{"compound": "amorphous HfO2 with 6.7 OH per nm²", "system": "reaction O-H* + HfCpCl3 → O-Hf(C5H5)Cl2* + HCl (HfCpCl3 = trichloro(cyclopentadienyl)hafnium) at a full inhibitor layer of acetylacetone (enol) (bound by Hacac + OH* → C5H7O2* + H2O; 3.3 per nm²), 1.19 nm² cell", "method": "optB88-vdW//r²SCAN+rVV10", "remark": "not checked against measurements; a surface atom is drawn up, over an unknown barrier; an unconfirmed saddle; one patch of a glass that a learned potential made", "transition-state energy relative to the separated reactants [eV]": 1.11, "ΔETS, inhibited minus uninhibited surface, each at its best site [eV]": 2.30}
{"compound": "clean (110) facet of W", "system": "reaction HfCl4 → HfCl3* + Cl* at a full inhibitor layer of FC6H4NH2 (bound by FC6H4NH2 → C6H5NF* + ½ H2; 2.7 per nm²), less one molecule per cell,, surface cell area 1.48 nm²", "method": "r²SCAN+rVV10", "remark": "not checked against measurements; from a constrained structure, not a true saddle", "transition-state energy relative to the separated reactants [eV]": -3.26, "ΔETS, inhibited minus uninhibited surface, each at its best site [eV]": -0.24}